Calculated properties

K3FeTa2O9 in P-3m1 | r²SCAN+U | sizes of spin moments (with spin-orbit coupling, Fe): 4.04 μB | net spin moment (with spin-orbit coupling): 6.99 μB per formula unit
Tl2MnF5 in P4/mmm | r²SCAN+U | sizes of spin moments (with spin-orbit coupling, Mn): 3.28 μB
rhombohedral Rb$_{4}$BaPu$_{3}$O$_{12}$ in R$\bar{3}$, no. 148 | r²SCAN+U | sizes of spin moments (with spin-orbit coupling, Pu): 1.72 μB | net spin moment (with spin-orbit coupling): 5.61 μB per formula unit
orthorhombic EuICl in Pnma, no. 62 | r²SCAN+rVV10 | sizes of spin moments (with spin-orbit coupling, Eu): 6.87 μB | net spin moment (with spin-orbit coupling): 6.98 μB per formula unit